First-principles data

Compound, Symmetry, Case, Theory, Remark, Result
cubic perovskite potassium magnesium chloride, -, -, SevenNet-l3i5 (machine-learned potential), -, VRH shear modulus G 16.78 GPa; Young's modulus E in the Hill approximation 42.67 GPa; elastic stiffness coefficient c11 53.44 GPa; elastic stiffness coefficient c12 20.03 GPa; elastic stiffness coefficient c44 16.82 GPa; ν (Hill average) 0.272
Nb-W-Co-Cu compound Nb₄W₂CoCu, R3̄m, -, SevenNet-0 (machine-learned potential), -, VRH shear modulus G 28.30 GPa; Young's modulus E in the Hill approximation 81.24 GPa; elastic stiffness coefficient c11 252.3 GPa; elastic stiffness coefficient c12 192.6 GPa; elastic stiffness coefficient c13 180.4 GPa; elastic stiffness coefficient c33 268.5 GPa
Ru-Al-Co compound RuAl₃Co₂, P3m1, -, PET-OMat-S (machine-learned potential), -, VRH shear modulus G 59.50 GPa; Young's modulus E in the Hill approximation 154.5 GPa; elastic stiffness coefficient c11 206.1 GPa; elastic stiffness coefficient c12 93.29 GPa; elastic stiffness coefficient c13 87.84 GPa; elastic stiffness coefficient c33 201.0 GPa
Co-Fe compound Co₁₃Fe₃, Amm2, -, MACE-MPA-0 (machine-learned potential), -, VRH shear modulus G 67.19 GPa; Young's modulus E in the Hill approximation 177.2 GPa; ν (Hill average) 0.319; polycrystalline longitudinal elastic wave velocity v_l 5.392 km s⁻¹; transverse acoustic velocity v_T in polycrystalline form 2.782 km s⁻¹; Debye temperature from elastic wave velocities 414.9 K
potassium magnesium bismuth iodide (KMgBiI₆), P312, -, DFT-r2SCAN, -, VRH shear modulus G 5.27 GPa; Young's modulus E in the Hill approximation 13.80 GPa; elastic stiffness coefficient c11 26.29 GPa; elastic stiffness coefficient c12 12.62 GPa; elastic stiffness coefficient c13 7.92 GPa
Mn-Co-Ni compound MnCo₂Ni, P4/mmm, -, PET-OMat-S (machine-learned potential), not the ground state, VRH shear modulus G 106.9 GPa; Young's modulus E in the Hill approximation 246.3 GPa; elastic stiffness coefficient c11 308.9 GPa; elastic stiffness coefficient c12 12.36 GPa; elastic stiffness coefficient c13 66.52 GPa; elastic stiffness coefficient c33 172.1 GPa
Hg₃BeSTe₃, R3m, -, DFT-r2SCAN, -, VRH shear modulus G 15.28 GPa; Young's modulus E in the Hill approximation 41.32 GPa; elastic stiffness coefficient c11 67.23 GPa; elastic stiffness coefficient c12 33.56 GPa; elastic stiffness coefficient c13 33.16 GPa; elastic stiffness coefficient c33 89.16 GPa
Li-V-Pt-Cd compound LiVPtCd, F4̄3m, -, optB88-vdW, -, VRH shear modulus G 38.57 GPa; Young's modulus E in the Hill approximation 105.0 GPa; elastic stiffness coefficient c11 153.8 GPa; elastic stiffness coefficient c12 113.2 GPa; elastic stiffness coefficient c44 59.15 GPa
RbMgLiTe2, I-4m2, -, AM05, -, VRH shear modulus G 9.09 GPa; Young's modulus E in the Hill approximation 23.15 GPa; elastic stiffness coefficient c11 42.18 GPa; elastic stiffness coefficient c12 5.31 GPa; elastic stiffness coefficient c13 8.20 GPa
Rb2SnH5F, I4mm, -, AM05, -, VRH shear modulus G 6.63 GPa; Young's modulus E in the Hill approximation 17.16 GPa; elastic stiffness coefficient c11 25.28 GPa; elastic stiffness coefficient c12 11.57 GPa; elastic stiffness coefficient c13 8.22 GPa
chromium thallium fluoride (CrTlF₆), R3̄, on the lattice of MoTlF6, PET-OMat-S (machine-learned potential), -, VRH shear modulus G 3.74 GPa; Young's modulus E in the Hill approximation 9.02 GPa; elastic stiffness coefficient c11 9.40 GPa; elastic stiffness coefficient c12 1.39 GPa; elastic stiffness coefficient c13 4.03 GPa; elastic stiffness coefficient c33 8.36 GPa
Mo-Fe-Ni compound Mo₂Fe₃Ni₄, C2/m, -, SevenNet-l3i5 (machine-learned potential), -, VRH shear modulus G 59.32 GPa; Young's modulus E in the Hill approximation 160.4 GPa; ν (Hill average) 0.352; polycrystalline longitudinal elastic wave velocity v_l 5.330 km s⁻¹; transverse acoustic velocity v_T in polycrystalline form 2.548 km s⁻¹; Debye temperature from elastic wave velocities 372.6 K
manganese zinc fluoride (MnZnF₄), Pnc2, -, DFT-r2SCAN, not the ground state, VRH shear modulus G 28.75 GPa; Young's modulus E in the Hill approximation 78.40 GPa; maximum local spin moment 4.398 Bohr magnetons; relative energy E_rel (reference: P1̄ structure) -1.13 meV atom⁻¹; ν (Hill average) 0.363; polycrystalline longitudinal elastic wave velocity v_l 5.451 km s⁻¹
lead magnesium selenide (PbMg₂Se₃), P2₁/m, -, PET-OMat-S (machine-learned potential), -, VRH shear modulus G 29.41 GPa; Young's modulus E in the Hill approximation 74.62 GPa; ν (Hill average) 0.269; polycrystalline longitudinal elastic wave velocity v_l 4.039 km s⁻¹; transverse acoustic velocity v_T in polycrystalline form 2.271 km s⁻¹; Debye temperature from elastic wave velocities 261.1 K
ordered MgS₀.₂₅Te₀.₇₅, P3m1, -, DFT-PBEsol, -, VRH shear modulus G 11.85 GPa; Young's modulus E in the Hill approximation 32.29 GPa; elastic stiffness coefficient c11 56.26 GPa; elastic stiffness coefficient c12 32.11 GPa; elastic stiffness coefficient c13 29.06 GPa
Pt-Pd-Cu compound Pt₂Pd₃Cu, P4/mmm, -, EAM (force field), -, VRH shear modulus G 59.87 GPa; Young's modulus E in the Hill approximation 163.3 GPa; elastic stiffness coefficient c11 301.6 GPa; elastic stiffness coefficient c12 138.9 GPa; elastic stiffness coefficient c13 174.2 GPa; elastic stiffness coefficient c33 228.6 GPa